| compound | symmetry | system | method | remark | A_iso(²⁹Si) [MHz] | ²⁹Si dipolar hyperfine coupling T (A∥ = a_iso + 2T) [MHz] |
|---|---|---|---|---|---|---|
| Si | - | defect pair of gallium on a lattice site and gold on a lattice site, charge -1, spin 1/2, about Cs symmetry, nucleus: Si with 3 Si at 2.32 to 2.36 Å and 1 Au at 2.36 Å, 4.1 Å from the atom with the most spin | DD-PBE0 on HSE06 geometries | rough, as it's sensitive to the k-mesh; the isotropic part lacks core polarization | 20.4 | 1.19 |
| 4H-SiC | P63mc, #186 | ruthenium at an interstitial site, 4H polytype, charge -1, spin 1/2, about C1 symmetry, nucleus: Si with 4 C at 1.86 to 2.01 Å and 1 Ru at 2.28 Å, 2.28 Å from the atom with the most spin | PBEsol on HSE06 geometries | the isotropic part lacks core polarization | 9.13 | -0.46 |